DFT results

We ran DFT (r2SCAN) on Ag₄Zn₄AlGa₃Te₁₂ (space group P1) and found that its AgZnGaTe₃–AgZnAlTe₃ mixing energy (Cm endmembers as reference) is 0.136 meV atom⁻¹.

When neutral Ca_Pt (site 2 of 3) in Ca₂MnPt₄Ga₃ (space group P4̄m2) (pure-element reservoirs, 30-atom supercell) is calculated with hybrid DFT (HSE06) (remark: doubtful: it includes the strain energy of another functional's geometry), the formation energy E_f is 2.81 eV.

When Fr₈Hg₂AsP₃ (space group Pm) is calculated with DFT (r2SCAN), the average volume per atom is 48.1 A^3/atom.

We ran BEEF-vdW on Li2In4Bi2Se3S (space group C2) (remark: doubtful: it includes the strain energy of another functional's geometry) and found that its ΔEf is -0.53 eV/atom.

When a neutral O vacancy in Mg2GeO4 (space group Fddd) (28-atom cell, from the pure elements) is calculated with DFT-PBEsol, the formation energy E_f is 3.59 eV.

We ran DFT-PBEsol on Ge_P in Ag₃PO₄ (space group R3c) (substitution level 1/8) and found that its substitution energy is 3.41 eV.

When Fe substituting for Cr (site 2 of 5) in Nb3Cr5N4 (space group P4mm) (1 in 20) is calculated with BEEF-vdW (remark: doubtful: it includes the strain energy of another functional's geometry), the substitution energy is 0.53 eV.

When Co₆Al₅Ge (space group Cmmm) is calculated with PET-OMat-S (machine-learned potential), the ΔEf is -0.53 eV/atom.

We ran MS-PBEl on a (112̄0)-oriented surface of ordered In₀.₇₅Al₀.₂₅P (space group R3̄m) (film thickness 9.5 Å) (remark: doubtful: it includes the strain energy of another functional's geometry) and found that its surface energy σ is 0.45 J/m2.

When a (0001)-oriented surface of Ca₃InN₃ (space group P6₃/m) (film thickness 5.0 Å) is calculated with DFT-PBEsol, the VBM depth below vacuum is 4.03 eV.

We ran DFT (r2SCAN) on CaPd₂Sn (space group Pmmn) and found that its a-axis length is 4.602 angstrom, its cell length b is 6.920 angstrom, its lattice parameter c is 5.359 angstrom, its volumetric mass density is 7.232 g/cm3, its mean nearest-neighbour distance is 2.769 angstrom and its shortest interatomic distance is 2.710 angstrom.

When Y substituting for Sr in SrAuIn2Ge (space group I4mm) (1 in 5) is calculated with DFT (LDA) (remark: doubtful: it includes the strain energy of another functional's geometry), the substitution energy is 0.87 eV.